Computed values

crystal; space group; system; theory; remark; total spin magnetic moment of the cell [μ_B]; maximum local spin moment [μ_B]
HfZrSi2O8; I-4m2; Al substituting for Si (site 1 of 2), 1 in 6; GGA-PBEsol; doubtful; 0.482; 0.043
Ba₂MnO₃; C2/c, no. 15; neutral vacancy on the Ba sublattice (site 1 of 2), 24-site supercell; GGA-PBE; not the ground state; 18; 3.498
fluorite-type strontium chloride; -; Se atom occupying a Cl lattice site, with 25% selenium; GGA-PBE; -; 1; 0.461
chalcopyrite copper indium diselenide; -; neutral Se-on-In antisite, 32-site supercell; GGA-PBEsol; doubtful: the moment doesn't fit the electron count, so bands are partly filled on this k-mesh; 0.532; 0.091